{"compound": "CsLaTe2", "space_group": "#166", "method": "DFT (PBEsol)", "bulk modulus [GPa]": 27}
{"compound": "chalcopyrite silver aluminum ditelluride", "system": "Zr_{Al} defect, substitution level 1/10", "method": "r2SCAN50", "calculated widest gap near the Fermi level [eV]": 4.157, "calculated gap between filled and empty levels [eV]": 4.157, "net spin moment of the cell [μB]": 1, "largest spin moment on one atom [μB]": 0.715, "experiment": "undoped AgAlTe2 (chalcopyrite, I-42d): band gap = 2.27 eV (direct)"}